{"formula": "the reaction MoCl5* → MoCl4* + Cl* on Mo(110) precovered with 3.6 CH3 per nm²", "case": "1.12 nm² cell", "xc": "r²SCAN+rVV10//rev-vdW-DF2", "remark": "the same calculation in rev-vdW-DF2 missed its lab check on clean surfaces' barriers; the saddle has no imaginary mode on a rigid slab; the layer rearranges into a higher form than its reference, and a lower one may exist", "energy of the transition state relative to the gas-phase reactant [eV]": -6.51}
{"formula": "NH3* → NH2* + H* on acac-precovered Ru(0001) (1.9 acac/nm²)", "case": "1.59 nm² cell, acac: acetylacetonate", "xc": "rev-vdW-DF2", "remark": "this method missed its lab check on clean surfaces' barriers; the barrier may be too high, as the path starts above the reactants' lowest state; any barrier to entering the layer is left out", "energy of the transition state relative to the gas-phase reactant [eV]": 0.15}
{"formula": "reaction Rh(C2H4)2(Cp)* → Rh(C2H4)(Cp)* + C2H4* on Rh(111) precovered with 3.8 NH per nm²", "case": "periodic surface cell of 1.57 square nanometres", "xc": "r²SCAN+rVV10//rev-vdW-DF2", "remark": "the same calculation in rev-vdW-DF2 missed its lab check on clean surfaces' barriers; any barrier to entering the layer is left out; only an estimate, as no saddle converged; the slab's lower magnetic state isn't used", "energy of the transition state relative to the gas-phase reactant [eV]": 0.01}